Calculations on Al4In2PAs5 [Pm, #6] with HSEsol (remark: doubtful: it includes the strain energy of another functional's geometry) yield an energy of mixing from In6PAs5 and Al6PAs5 in the Pm structure of 10.64 meV/atom.